First-principles data

When the (001) face of HfRh4Zn2Ga (P4/mmm, No. 123) (outermost layer ZnGa, subsurface 2 Rh and, on the other side, outermost layer 2 Rh, subsurface HfZn) is calculated with r²SCAN, the mean surface energy is 2.31 J/m² and the mean tensile surface stress averaged over directions is 0.5 N/m. When the (101) surface of Sc4Ni3Zn (P4/mmm) (ending in 2 Sc over 2 Ni and, on the other side, ending in NiZn over 2 Sc) is calculated with r²SCAN, the mean surface energy is 1.60 J/m² and the mean tensile surface stress averaged over directions is 1.6 N/m. We ran r²SCAN on the (10-11) face of μ-W6Fe7 (outermost layer a half layer of W, subsurface 2 Fe and, on the other side, outermost layer a half layer of W, subsurface W and Fe) and found that its mean surface energy is 3.18 J/m² and its mean tensile surface stress averaged over directions is 2.0 N/m. We ran r²SCAN on the (110) surface of CrMn2GeC (I4/mcm) (ending in Mn2Ge2 over Mn and, on the other side, ending in Mn over Cr2C2) and found that its mean surface energy is 1.42 J/m² and its mean tensile surface stress averaged over directions is 1.9 N/m. We ran r²SCAN on the (010) surface of Cu5As2 (Ibam) (ending in Cu over Cu and As and, on the other side, ending in Cu over As) and found that its mean surface energy is 0.91 J/m² and its mean tensile surface stress averaged over directions is 2.4 N/m. When the (011) face of Hf2ZrPtAu2Al3 (Amm2, No. 38) (outermost layer Au, subsurface Zr and, on the other side, outermost layer Al, subsurface HfPtAl, Al, Au and Hf) is calculated with r²SCAN, the mean surface energy is 2.06 J/m² and the mean tensile surface stress averaged over directions is 1.7 N/m. When the (001) face of tetragonal SrHfO3 (I4/mcm, No. 140) (outermost layer SrO, subsurface HfO2 and, on the other side, outermost layer HfO2, subsurface SrO) is calculated with r²SCAN, the mean surface energy is 1.34 J/m², the filled surface states above valence top is 0.86 eV and the mean tensile surface stress averaged over directions is 0.8 N/m. When the (0001) surface of WRu3 (P-6m2) (ending in Ru over Ru and W and, on the other side, ending in Ru over W) is calculated with r²SCAN, the mean surface energy is 2.43 J/m² and the mean tensile surface stress averaged over directions is 1.9 N/m. When the (10-11) face of LuNb6Cl18 (R-3, No. 148) (outermost layer Cl, subsurface Lu and, on the other side, outermost layer Cl, subsurface 2 Cl) is calculated with r2SCAN+rVV10, the mean surface energy is 0.37 J/m² and the mean tensile surface stress averaged over directions is -0.1 N/m. We ran r²SCAN on the (10-1) face of Ca2HfSnN4 (P2/m, No. 10) (outermost layer N, subsurface CaSn and, on the other side, outermost layer CaHfN2, subsurface N) and found that its mean surface energy is 0.93 J/m², its filled surface states above valence top is 0.32 eV and its mean tensile surface stress averaged over directions is 2.5 N/m. We ran r²SCAN on the (100) face of CsCl-type ScMg (outermost layer Mg, subsurface Sc and, on the other side, outermost layer Sc, subsurface Mg) and found that its mean surface energy is 1.12 J/m² and its mean tensile surface stress averaged over directions is 1.5 N/m. When the (001) face of Cu2CdSiSe3S (Cm, No. 8) (outermost layer a half layer of Cu, subsurface 2 Se and, on the other side, outermost layer a half layer of Cu, subsurface Se) is calculated with r²SCAN, the mean surface energy is 0.31 J/m² and the mean tensile surface stress averaged over directions is 0.1 N/m. We ran r²SCAN on the (110) face of FeIr7 (Fm-3m, No. 225) (outermost layer 4 Ir, subsurface FeIr3 and, on the other side, outermost layer FeIr3, subsurface 4 Ir) and found that its mean surface energy is 2.97 J/m² and its mean tensile surface stress averaged over directions is 3.0 N/m. When the (10-11) face of ZnAlSbTe (R3m, No. 160) (outermost layer Te, subsurface Al and, on the other side, outermost layer Zn, subsurface Sb) is calculated with r2SCAN+rVV10, the mean surface energy is 0.80 J/m² and the mean tensile surface stress averaged over directions is 0.2 N/m. When the (001) face of Y4HfN5 (I4, No. 79) (outermost layer Y4HfN5, subsurface Y4HfN5) is calculated with r²SCAN, the mean surface energy is 1.18 J/m² and the mean tensile surface stress averaged over directions is 2.4 N/m. We ran r2SCAN+rVV10 on the (001) face of BaPd2Bi2 (P2_1/m, No. 11) (outermost layer a half layer of Ba, subsurface Bi and, on the other side, outermost layer a half layer of Ba, subsurface Pd) and found that its mean surface energy is 1.01 J/m² and its mean tensile surface stress averaged over directions is -0.2 N/m. When the (0001) face of MgZr2 (R-3m, No. 166) (outermost layer Zr, subsurface Zr and, on the other side, outermost layer Mg, subsurface Zr) is calculated with r²SCAN, the mean surface energy is 1.26 J/m² and the mean tensile surface stress averaged over directions is 1.1 N/m. When the (101) face of ErMn4Al8 (I4/mmm, No. 139) (outermost layer a half layer of Al, subsurface Al and Mn2Al2 and, on the other side, outermost layer a half layer of Al, subsurface ErMn2Al2) is calculated with r²SCAN, the mean surface energy is 1.65 J/m² and the mean tensile surface stress averaged over directions is 0.2 N/m. We ran r²SCAN on the (0001) face of Y2NiAs2 (P6_3/mmc, No. 194) (outermost layer NiAs, subsurface Y and, on the other side, outermost layer Y, subsurface As) and found that its mean surface energy is 1.97 J/m² and its mean tensile surface stress averaged over directions is 2.0 N/m. When the (110) face of Ba2TiGe2O8 (P4bm, No. 100) (outermost layer Ba, subsurface 2 O and, on the other side, outermost layer GeO, subsurface 2 O) is calculated with r²SCAN, the mean surface energy is 0.93 J/m², the filled surface states above valence top is 0.28 eV, the empty surface states below conduction bottom is 0.97 eV and the mean tensile surface stress averaged over directions is 0.3 N/m. We ran r²SCAN on the (100) surface of L12 Fe3Al (Pm-3m) (ending in 2 Fe over FeAl and, on the other side, ending in FeAl over 2 Fe) and found that its mean surface energy is 2.35 J/m² and its mean tensile surface stress averaged over directions is 2.1 N/m. We ran r²SCAN on the (100) surface of NiRuGa2 (P4/mmm) (ending in NiGa over RuGa and, on the other side, ending in RuGa over NiGa) and found that its mean surface energy is 1.57 J/m² and its mean tensile surface stress averaged over directions is 4.2 N/m. We ran r²SCAN on the (0001) face of Y3Mg3PtZn2 (P-62m, No. 189) (outermost layer Mg3Zn2, subsurface Y3Pt and, on the other side, outermost layer Y3Pt, subsurface Mg3Zn2) and found that its mean surface energy is 1.13 J/m² and its mean tensile surface stress averaged over directions is 1.0 N/m. When the (110) face of Cr3Rh (Pm-3n, No. 223) (outermost layer Rh, subsurface Cr and, on the other side, outermost layer Cr, subsurface Cr and Cr) is calculated with r²SCAN, the mean surface energy is 2.25 J/m² and the mean tensile surface stress averaged over directions is 0.7 N/m. When the (001) surface of ZnMnScS4 (Imma) (ending in Mn2S4 over Zn and, on the other side, ending in Zn over 2 S) is calculated with r²SCAN, the mean surface energy is 0.52 J/m² and the mean tensile surface stress averaged over directions is 1.0 N/m. We ran r²SCAN on the (101) face of HoFe4Al8 (I4/mmm, No. 139) (outermost layer HoFe2Al2, subsurface Al and, on the other side, outermost layer Al, subsurface Al and Fe2Al2) and found that its mean surface energy is 1.88 J/m² and its mean tensile surface stress averaged over directions is 0.6 N/m. We ran r²SCAN on the (100) surface of C15 CaNi2 (Fd-3m) (ending in Ca over 2 Ni and, on the other side, ending in 2 Ni over Ca) and found that its mean surface energy is 1.33 J/m² and its mean tensile surface stress averaged over directions is 1.8 N/m. We ran r²SCAN on the (0001) face of Sc3IrGa3Ge2 (P-62m, No. 189) (outermost layer Sc3Ir, subsurface Ga3Ge2 and, on the other side, outermost layer Ga3Ge2, subsurface Sc3Ir) and found that its mean surface energy is 2.01 J/m² and its mean tensile surface stress averaged over directions is 1.7 N/m. We ran r²SCAN on the (100) surface of HfCoSi (Pnma) (ending in 2 Hf over Co and, on the other side, ending in Co over Si) and found that its mean surface energy is 2.58 J/m² and its mean tensile surface stress averaged over directions is 2.7 N/m. When the (10-12) surface of SrRu2O6 (P63/mcm) (ending in 2 O over Ru) is calculated with r²SCAN, the mean surface energy is 0.88 J/m², the filled surface states above valence top is 0.53 eV and the mean tensile surface stress averaged over directions is 0.5 N/m. When the (210) face of cubic MgO2 (outermost layer O, subsurface Mg) is calculated with r²SCAN, the mean surface energy is 1.61 J/m², the filled surface states above valence top is 0.76 eV, the empty surface states below conduction bottom is 0.47 eV and the mean tensile surface stress averaged over directions is 0.8 N/m. We ran r²SCAN on the (111) face of FeSi-type AuBe (outermost layer a half layer of Au, subsurface 3 Be and, on the other side, outermost layer a half layer of Au, subsurface Be) and found that its mean surface energy is 1.31 J/m² and its mean tensile surface stress averaged over directions is 0.5 N/m.